{"formula": "Ruddlesden-Popper Ba₂ZrS₄", "xc": "r²SCAN", "bulk modulus [GPa]": 60}
{"formula": "NaTlTe2", "sg": "I-42d", "xc": "r2SCAN+rVV10", "bulk modulus [GPa]": 18}
{"formula": "tetragonal Heusler Rh₂FeSn", "xc": "r²SCAN", "bulk modulus [GPa]": 200}
{"formula": "calcium scandium iridium boride (CaScIr₄B₄)", "sg": "F222, no. 22", "xc": "r²SCAN", "bulk modulus [GPa]": 197}
{"formula": "vanadium tin carbide (V₄SnC₃)", "sg": "P6₃/mmc, no. 194", "xc": "GGA-PBE", "bulk modulus [GPa]": 207}
{"formula": "Rb₂NaAu₃Bi₂ intermetallic", "sg": "P2₁/m, no. 11", "xc": "r2SCAN+rVV10", "bulk modulus [GPa]": 22}
{"formula": "ruthenium platinum antimonide (Ru₄Pt₄Sb)", "sg": "Cmmm, no. 65", "xc": "r²SCAN", "bulk modulus [GPa]": 235}
{"formula": "RbSc2I2F5", "sg": "I4/mmm", "xc": "r2SCAN+rVV10", "bulk modulus [GPa]": 33}